Simulation summary

## PbCmV2O8 in I-4m2
r2SCAN results
magnetic moment on the lead atom: -0.14 Bohr magnetons
μ_Cm: 6.33 Bohr magnetons

## SrCuZn2F8 in Cmmm
r2SCAN results
magnetic moment on the copper atom: 0.79 Bohr magnetons